Calculations on a Ga atom (bonded to 4 O; 3.64 Å from the defect) at an O vacancy holding one H (charge -1; as H on metal; the missing O was bonded to 2 In and 1 Zn; nearest metals In at 2.1 Å, In at 2.1 Å, Zn at 2.2 Å, Zn at 2.7 Å and Zn at 3.6 Å) in amorphous InGaZnO4 of low density (4.75 g/cm³) with r2SCAN meta-GGA (remark: such values missed their lab check; a learned potential made the glass; metals trap two of the electrons, and in HSE06 such forms are almost never as stable as charge +1) yield a ⁷¹Ga quadrupolar coupling constant C_Q of 16.2 MHz and an asymmetry parameter of the nuclear quadrupole interaction of 0.72.